Calculated properties

| crystal | case | method | remark | core-level Mo 3d binding-energy shift (relative to the perfect crystal) [eV] |
|---|---|---|---|---|
| 2H-molybdenum(IV) sulfide | pair made of O substituting for S and F substituting for S, 2H polytype, at the measured lattice, charge -1, atom: Mo with 1 O at 2.06 Å, 1 F at 2.14 Å and 4 S at 2.38 to 2.41 Å, 2.1 Å from the defect | PBEsol ΔSCF on r²SCAN geometries | such values missed their lab check, which had only other elements; less sure, as charge may have moved towards the hole | -0.15 |